DFT results

Q: What does hybrid DFT (HSE06) give for a bromine-on-arsenic substitution in ordered AlSb0.75As0.25 (space group P-43m, No. 215) (alloy with an ordered atomic arrangement) (remark: this charge state isn't settled)?
A: The distance between Br and its nearest neighbor Al in the +2 charge state is 2.84 Å, the off-center distance of the Br dopant, charge state +2 is 0.03 Å, the distance between Br and its nearest neighbor Al in the 0 charge state is 2.54 Å and the off-center distance of the Br dopant, charge state 0 is 1.09 Å.